[r2SCAN ΔSCF on r2SCAN+rVV10 geometries] hydroxylated (001) surface of anatase TiO2 with 4.7 terminal OH groups per nm², surface Ti atom (bonded to 6 O; 1.5 Å below the adsorbate-free surface's top heavy atom) beside intact adsorbed SiH2Cl2, 0.78 nm⁻² coverage (remark: its lab check passed, but had no case like this; the real surface's full reconstruction is left out; partly dissociated, with a bond stretched by over 18%; its calibration, in a metal, may not carry over; less sure for a transition metal in a compound): Ti 2p3/2 binding energy (referenced to the vacuum level of the adsorbate-free surface, calibrated to one measured line) = 463.35 eV